Within r2SCAN, Ti$_{2}$Ga(21-30) (P6$_{3}$/mmc) is found to have an electron work function of 4.1 eV. Within r2SCAN, Co$_{2}$Ga$_{3}$(02-21) (P-3m1) is found to have an electron work function of 4.4 eV. The (101) surface of Y6Cu2Ag (Immm) was studied in r²SCAN+rVV10, where its electron work function equals 3.5 eV. Within r2SCAN, TbNb$_{2}$Al$_{4}$(101) (I4/mmm) is found to have an electron work function of 4.5 eV. Ti$_{2}$Be$_{2}$Ga(210) (P4/mbm) was studied in r2SCAN, where its electron work function equals 4.7 eV. TaVB$_{4}$(10-12) (P6/mmm) was studied in r²SCAN+rVV10, where its electron work function equals 4.6 eV. Within r2SCAN, Hf$_{4}$C$_{3}$(010) (C2/c) is found to have an electron work function of 3.3 eV. Within r²SCAN+rVV10, Zr$_{2}$CoCuGe$_{2}$(010) (Pmc2$_{1}$) is found to have an electron work function of 3.5 eV.